Calculated properties

ωB97M-V/SMD//B3LYP-D4 run on first intermediate in the cleavage of the Ge–O bond of the GeO₂ cluster model Ge(OH)₃-OGe(OH)₃ by HF in aqueous solution, 6 further explicit waters, etchant at 1 mol/L, associative path; at this point: adduct finished: Wiberg bond index (WBI) for the Ge-O bond to the departing group = 0.55, intrinsic atomic orbital (IAO) charge on the Ge center = 1.76 e, IAO-derived partial atomic charge on the O being displaced = -0.94 e, bond order (Wiberg) of the new Ge–F linkage = 0.48
ωB97M-V/SMD//B3LYP-D4 run on third transition state in the aqueous cleavage of the Ge-O bond of Ge(OH)F2-OSiH3 (a cluster model of SiGe's oxide) by HF2⁻, 3 further explicit waters, etchant at 1 mol/L, associative path; at this point: H transfer finished: Wiberg bond index (WBI) for the Ge-O bond to the departing group = 0.43, intrinsic atomic orbital (IAO) charge on the Ge center = 1.83 e, IAO-derived partial atomic charge on the O being displaced = -0.88 e